Calculated properties

VCo3N (Pm-3m)
functional: SevenNet-l3i5 (machine-learned potential)
atomic volume: 10.2 A^3/atom

LiAg3 (P6_3/mmc), under biaxial strain of +2% in the (0001) plane
functional: PET-OMat-S (machine-learned potential)
atomic volume: 17.5 A^3/atom